Simulation summary

- ditantalum silicide [I4/mcm], tantalum-site scandium (Sc_Ta), sublattice concentration 1/16: r²SCAN density of states within about 0.4 eV of the Fermi level 0.541 states/eV per atom
- Zr5Al2C3 [C2/m], carbon-site nitrogen (N_C) (site 1 of 2), sublattice concentration 1/9: GGA-PBEsol density of states within about 0.4 eV of the Fermi level 0.338 states/eV per atom